compound, system, method, principal component of A(¹⁴N) with the smallest absolute value [MHz], intermediate-magnitude principal value of the ¹⁴N hyperfine tensor [MHz], largest-magnitude principal value of the ¹⁴N hyperfine tensor [MHz], core spin-polarisation contribution to the ¹⁴N Fermi contact term [MHz]
2H-aluminum nitride, "boron–yttrium defect pair (BAl–YAl), charge +1, spin 1/2, about Cs symmetry, nucleus: N with 3 Al at 1.91 to 1.94 Å and 1 Y at 2.96 Å, with the most spin", HSE06, -11.4, -11.7, 98.9, -36.7